DFT results

formula & symmetry & system & functional & remark & result \\
\hline
ScInGa2N4 & P2/m & +3% uniaxial strain along [001] & DFT (r2SCAN) & - & longest distance from N to its first shell of neighbours 2.332 Å; mean transverse strain -0.714 % \\
orthorhombic InGa$_{2}$N$_{3}$ & No. 44 & external pressure of 2.5 GPa & DFT (PBEsol) & - & longest distance from N to its first shell of neighbours 2.143 Å; change in volume -1.415 % \\
orthorhombic Al$_{4}$NP$_{3}$ & No. 38 & - & DFT (PBEsol) & - & longest distance from N to its first shell of neighbours 2.112 Å \\
monoclinic YScAl$_{2}$N$_{4}$ & No. 12 & (010)-plane biaxial strain: +1.2% & DFT (r2SCAN) & doubtful: two programs disagree under PBEsol & longest distance from N to its first shell of neighbours 2.518 Å \\
monoclinic AlBN$_{2}$ & No. 8 & external pressure of 3 GPa & r2SCAN+rVV10 & - & longest distance from N to its first shell of neighbours 1.504 Å; change in volume -1.329 % \\
N & C2/c & at 8 GPa & rVV10 & - & longest distance from N to its first shell of neighbours 1.102 Å; change in volume -36.45 % \\
orthorhombic In$_{2}$Ga$_{2}$N$_{3}$As & No. 25 & (010)-plane biaxial strain: +3.6% & DFT (r2SCAN) & - & longest distance from N to its first shell of neighbours 2.209 Å; strain normal to the (010) plane -2.506 % \\
monoclinic Sc$_{2}$InAlN$_{4}$ & No. 6 & -2% [010] uniaxial strain & DFT (r2SCAN) & - & longest distance from N to its first shell of neighbours 2.205 Å; mean transverse strain 0.757 % \\
monoclinic GaAl$_{3}$N$_{3}$As & No. 8 & external pressure of 6 GPa & DFT (r2SCAN) & - & longest distance from N to its first shell of neighbours 2.089 Å; change in volume -3.954 % \\
orthorhombic Ga$_{2}$AlNP$_{2}$ & No. 44 & (001)-plane biaxial strain: -3% & DFT (r2SCAN) & - & longest distance from N to its first shell of neighbours 2.072 Å; strain normal to the (001) plane 3.079 % \\
orthorhombic YScIn$_{2}$N$_{4}$ & No. 25 & - & DFT (r2SCAN) & - & longest distance from N to its first shell of neighbours 2.432 Å \\
orthorhombic CN & No. 58 & (010)-plane biaxial strain: +1% & DFT (r2SCAN) & - & longest distance from N to its first shell of neighbours 1.486 Å; strain normal to the (010) plane -0.522 % \\
monoclinic InAl$_{2}$NAs$_{2}$ & No. 8 & external pressure of 4 GPa & DFT (r2SCAN) & - & longest distance from N to its first shell of neighbours 2.207 Å; change in volume -4.014 % \\
orthorhombic GaAl$_{2}$N$_{3}$ & No. 44 & external pressure of 3 GPa & DFT (r2SCAN) & - & longest distance from N to its first shell of neighbours 1.952 Å; change in volume -1.406 % \\
GaAlN2 & Pmc21 & - & DFT (r2SCAN) & - & longest distance from N to its first shell of neighbours 1.965 Å \\
orthorhombic CBrN & No. 59 & external pressure of 8 GPa & HSE06+D3 & - & longest distance from N to its first shell of neighbours 1.154 Å; change in volume -33.09 % \\